First-principles data

beta-gallium oxide in No. 12, aluminum replacing gallium complexed with a native gallium interstitial, q = +3, 4-fold coordinated Ga site, host Ga–O bond lengths 1.84–1.87 Å; r2SCAN meta-GGA (remark: such values missed their lab check); initial-state O 1s core-level shift ΔE_B with respect to the perfect crystal for the atom at 1.3 Å from the defect centre: 1.53 eV; O 1s binding-energy shift from the defect-free crystal in the initial-state approximation (average of 2 atoms 1.9 Å from the defect center): 0.52 eV; initial-state O 1s core-level shift ΔE_B with respect to the perfect crystal for the atom at 2.2 Å from the defect centre: 1.19 eV; initial-state O 1s core-level binding-energy shift relative to the perfect crystal (single atom 3.0 Å from the defect center, lower value of the 2 inequivalent sites at that distance): 2.07 eV; O 1s BE(defective) − BE(pristine), initial state only, single atom, higher-valued of 2 kinds of site at 3.0 Å from the defect centre: 2.13 eV; O 1s binding-energy shift from the defect-free crystal in the initial-state approximation (average of 2 atoms 3.1 Å from the defect center): 1.44 eV
baddeleyite (zirconia), fluorine replacing oxygen complexed with a fluorine interstitial, q = 0, 3-fold coordinated O site, host O–Zr bond lengths 2.05–2.16 Å; r2SCAN meta-GGA (remark: such values missed their lab check); O 1s binding-energy shift from the defect-free crystal in the initial-state approximation (average of 2 atoms 3.3 Å from the defect center): -0.08 eV; initial-state O 1s core-level shift ΔE_B with respect to the perfect crystal for the atom at 3.5 Å from the defect centre: -0.09 eV; initial-state O 1s core-level shift ΔE_B with respect to the perfect crystal for the atom at 3.7 Å from the defect centre: 0.05 eV; initial-state O 1s core-level shift ΔE_B with respect to the perfect crystal for the atom at 4.5 Å from the defect centre: 0.17 eV
m-hafnium oxide, hydrogen interstitial complexed with a native oxygen interstitial, charge state -1; r2SCAN meta-GGA (remark: such values missed their lab check); initial-state O 1s core-level shift ΔE_B with respect to the perfect crystal for the atom at 2.8 Å from the defect centre: -0.18 eV; initial-state O 1s core-level shift ΔE_B with respect to the perfect crystal for the atom at 2.9 Å from the defect centre: -0.17 eV; initial-state O 1s core-level shift ΔE_B with respect to the perfect crystal for the atom at 4.4 Å from the defect centre: -0.28 eV; initial-state O 1s core-level shift ΔE_B with respect to the perfect crystal for the atom at 4.5 Å from the defect centre: -0.33 eV
α-quartz silica, carbon replacing silicon complexed with a hydrogen interstitial, charge state -1; r2SCAN meta-GGA (remark: such values missed their lab check); initial-state O 1s core-level binding-energy shift relative to the perfect crystal (single atom 3.3 Å from the defect center, lower value of the 2 inequivalent sites at that distance): -1.29 eV; O 1s BE(defective) − BE(pristine), initial state only, single atom, higher-valued of 2 kinds of site at 3.3 Å from the defect centre: -0.79 eV; initial-state O 1s core-level shift ΔE_B with respect to the perfect crystal for the atom at 3.4 Å from the defect centre: -0.63 eV; initial-state O 1s core-level shift ΔE_B with respect to the perfect crystal for the atom at 3.5 Å from the defect centre: -0.54 eV; initial-state O 1s core-level shift ΔE_B with respect to the perfect crystal for the atom at 3.6 Å from the defect centre: -0.77 eV; initial-state O 1s core-level shift ΔE_B with respect to the perfect crystal for the atom at 3.8 Å from the defect centre: -0.70 eV
α-Al2O3 in R-3c, Si on Al's site next to interstitial O, charge -1; r2SCAN meta-GGA (remark: such values missed their lab check); initial-state O 1s core-level shift ΔE_B with respect to the perfect crystal for the atom at 3.9 Å from the defect centre: -1.25 eV; initial-state O 1s core-level shift ΔE_B with respect to the perfect crystal for the atom at 4.0 Å from the defect centre: -0.14 eV; initial-state O 1s core-level binding-energy shift relative to the perfect crystal (single atom 4.1 Å from the defect center, lower value of the 2 inequivalent sites at that distance): -0.81 eV; O 1s BE(defective) − BE(pristine), initial state only, single atom, higher-valued of 2 kinds of site at 4.1 Å from the defect centre: 0.35 eV; initial-state O 1s core-level shift ΔE_B with respect to the perfect crystal for the atom at 4.4 Å from the defect centre: -0.68 eV; initial-state O 1s core-level shift ΔE_B with respect to the perfect crystal for the atom at 5.2 Å from the defect centre: 0.58 eV
bixbyite indium oxide in No. 206, germanium replacing indium complexed with silicon replacing indium, q = +2, 6-fold coordinated In site, host In–O bond lengths 2.13–2.23 Å; r2SCAN meta-GGA (remark: such values missed their lab check); initial-state O 1s core-level shift ΔE_B with respect to the perfect crystal for the atom at 1.3 Å from the defect centre: 0.62 eV; initial-state O 1s core-level shift ΔE_B with respect to the perfect crystal for the atom at 1.5 Å from the defect centre: 0.62 eV; initial-state O 1s core-level shift ΔE_B with respect to the perfect crystal for the atom at 2.3 Å from the defect centre: 0.82 eV; initial-state O 1s core-level shift ΔE_B with respect to the perfect crystal for the atom at 2.5 Å from the defect centre: 0.80 eV; initial-state O 1s core-level shift ΔE_B with respect to the perfect crystal for the atom at 2.6 Å from the defect centre: 1.00 eV; initial-state O 1s core-level shift ΔE_B with respect to the perfect crystal for the atom at 2.7 Å from the defect centre: 1.14 eV
HfZrO4 in Pc, Zn on Hf's site, polar orthorhombic phase, Hf and Zr in alternate (001) planes, charge -2; r2SCAN meta-GGA (remark: such values missed their lab check); initial-state O 1s core-level shift ΔE_B with respect to the perfect crystal for the atom at 2.0 Å from the defect centre: -0.49 eV; O 1s binding-energy shift from the defect-free crystal in the initial-state approximation (average of 2 atoms 2.1 Å from the defect center): -0.52 eV; initial-state O 1s core-level shift ΔE_B with respect to the perfect crystal for the atom at 2.2 Å from the defect centre: -0.49 eV; initial-state O 1s core-level shift ΔE_B with respect to the perfect crystal for the atom at 2.3 Å from the defect centre: -0.62 eV; initial-state O 1s core-level shift ΔE_B with respect to the perfect crystal for the atom at 2.4 Å from the defect centre: -0.76 eV; initial-state O 1s core-level shift ΔE_B with respect to the perfect crystal for the atom at 2.6 Å from the defect centre: -0.66 eV
IGZO (InGaZnO4) in No. 10, phosphorus replacing oxygen, q = -1 defect on the O lattice site having 1 Zn at d = 1.98 Å and 3 In at d = 2.15–2.17 Å, Ga/Zn row-ordered cell; r2SCAN meta-GGA (remark: such values missed their lab check); initial-state O 1s core-level shift ΔE_B with respect to the perfect crystal for the atom at 3.0 Å from the defect centre: -0.45 eV; initial-state O 1s core-level binding-energy shift relative to the perfect crystal (single atom 3.1 Å from the defect center, lower value of the 2 inequivalent sites at that distance): -0.61 eV; mean O 1s BE shift vs. defect-free bulk in the initial-state approximation (2 atoms 3.1 Å from the defect centre, higher-valued of 2 groups at this distance): -0.34 eV; O 1s binding-energy shift from the defect-free crystal in the initial-state approximation (average of 2 atoms 3.2 Å from the defect center): -0.53 eV; O 1s binding-energy shift from the defect-free crystal in the initial-state approximation (average of 5 atoms 3.4 Å from the defect center): -0.44 eV; initial-state O 1s core-level shift ΔE_B with respect to the perfect crystal for the atom at 4.2 Å from the defect centre: 0.00 eV